Computed values

Compound, System, Functional, Bader charge of the reacting Ru atom at the transition state [e], Bader charge of the reacting C atom at the transition state [e], Bader charge of the reacting H atom at the transition state [e]
bare Ru(0001) surface, "reaction Ru(EtCp)(dmpd) → C14H19Ru* + H* (by C-H scission; Ru(EtCp)(dmpd) = (2,4-dimethylpentadienyl)(ethylcyclopentadienyl)ruthenium) at a full inhibitor layer of trimethoxy(propyl)silane (bound by Si(nPr)(OMe)3 → SiC6H15O3* + ½ H2; 1.9 per nm²), less one molecule per cell,, 1.57 nm² cell", r²SCAN+rVV10, 0.07, -0.25, -0.01